Simulation summary

Formula  Space group  Theory  Result  experiment
tetragonal NaAgC2O6  I4/m  DFT (r2SCAN)  volume per atom 13.2 Å³ per atom  -
cubic ZnLiSb  F-43m  hybrid DFT (HSE06)  calculated lowest direct bandgap 1.59 eV  -
SnRuS  P21/c  DFT-PBE  net spin moment 0.00 μB/atom  -
CsFeS2  Immm  DFT (r2SCAN)  mass per unit volume 3.54 g cm⁻³; signed distance to the hull of all other phases (positive above) -72 meV per atom; cohesive energy 3.91 eV atom⁻¹  density 3.64 g/cm³ (X-ray density, X-ray diffraction)
trigonal Ta5C2S4  P3m1  DFT-PBE  mass per unit volume 8.94 g cm⁻³; signed distance to the hull of all other phases (positive above) 38 meV per atom; cohesive energy 7.10 eV atom⁻¹; total DOS at the Fermi energy 0.44 per eV per atom  -
monoclinic ordered Zr2.5Ti0.5O  C2  DFT (r2SCAN)  enthalpy of formation -1.49 eV atom⁻¹  -
CoVO3  Pnma  DFT (r2SCAN)  mass per unit volume 5.15 g cm⁻³; signed distance to the hull of all other phases (positive above) 8 meV per atom; cohesive energy 5.64 eV atom⁻¹  -
tetragonal BaTiO3  P4mm  r²SCANh  calculated bandgap 3.08 eV  band gap 3.2 eV (tetragonal)
orthorhombic Bi3Ba2  Fmmm  DFT-PBE  calculated bandgap 0.00 eV  Bi3Ba2 (phase not stated): band gap 0 eV (a metal, no gap)
monoclinic MgFe3O10P2  P21/c  r²SCAN+U  largest atomic magnetic moment 3.94 Bohr magnetons; lowest energy among non-FM spin configurations, referenced to FM -63 meV per magnetic atom  -
tetragonal MgKAs  P4/nmm  hybrid DFT (HSE06)  calculated lowest direct bandgap 1.99 eV  -
monoclinic Li7N2Cl  C2/m  DFT (r2SCAN)  volume per atom 11.3 Å³ per atom  -